First-principles data

Task: estimate the HSE06 on r²SCAN geometries result for an In atom (neighbours O at 2.12, 2.14, 2.15 and 2.37 Å; nearest metal Zn at 3.15 Å; 3.22 Å from the defect) with the most spin in its sphere at an O vacancy holding one H (charge 0; as H on metal; the missing O was bonded to 1 In, 1 Ga and 1 Zn; nearest metals Zn at 1.8 Å, In at 2.4 Å, Ga at 2.8 Å, In at 3.2 Å and Zn at 3.4 Å) in low-density non-crystalline InGaZnO$_{4}$ (mass density 5.53 g/cm³) (remark: a learned potential made the glass; it may ionize in a larger cell; this form is never the stable one in HSE06).
Answer: s-projected atomic spin population (PAW sphere) 0.212 electrons, on-site p spin magnetisation within the PAW radius 0.075 electrons and d-projected spin population within the atomic PAW sphere 0.006 electrons

Q: What does LAK on r²SCAN geometries give for a Ga atom (neighbours O at 1.84, 1.85 and 1.88 Å; nearest metal Ga at 2.88 Å; 1.62 Å from the defect) with the most spin in its sphere at an O vacancy (charge +1; the missing O was bonded to 2 Ga and 1 Zn; nearest metals Ga at 1.6 Å, Zn at 2.0 Å, Ga at 2.5 Å, Zn at 2.9 Å and Ga at 3.1 Å) in amorphous Ga-Zn-O with Ga:Zn = 2:1 (remark: a learned potential made the glass; this form is never the stable one in HSE06)?
A: The s-projected atomic spin population (PAW sphere) is 0.132 electrons, the on-site p spin magnetisation within the PAW radius is 0.125 electrons and the d-projected spin population within the atomic PAW sphere is 0.003 electrons.

Task: estimate the HSE06 on r²SCAN geometries result for an O atom (neighbours Ga at 1.82 Å (which has 3 O), Ga at 1.93 Å (4 O), Zn at 2.11 Å (4 O); 1.92 Å from the defect) at an O vacancy (charge +1; the missing O was bonded to 3 Ga; nearest metals Ga at 1.7 Å, Ga at 1.8 Å, Ga at 1.9 Å, Zn at 3.5 Å and Zn at 3.5 Å) in amorphous indium gallium zinc oxide with an atomic ratio of In:Ga:Zn = 1:3:2 (remark: a learned potential made the glass; this form is never the stable one in HSE06).
Answer: s-projected atomic spin population (PAW sphere) 0.007 electrons and on-site p spin magnetisation within the PAW radius 0.077 electrons

Q: What does LAK on r²SCAN geometries give for a Ga atom (neighbours O at 1.80, 1.90 and 1.98 Å; nearest metal In at 2.99 Å; 1.69 Å from the defect) with the most spin in its sphere at an O vacancy holding one H (charge 0; as H on metal; the missing O was bonded to 3 In and 1 Zn; nearest metals Ga at 1.7 Å, In at 1.8 Å, In at 2.3 Å, Zn at 2.9 Å and In at 3.6 Å) in amorphous indium gallium zinc oxide with an atomic ratio of In:Ga:Zn = 2:1:1 (remark: a learned potential made the glass; this form is never the stable one in HSE06)?
A: The s-projected atomic spin population (PAW sphere) is 0.126 electrons, the on-site p spin magnetisation within the PAW radius is 0.108 electrons and the d-projected spin population within the atomic PAW sphere is 0.001 electrons.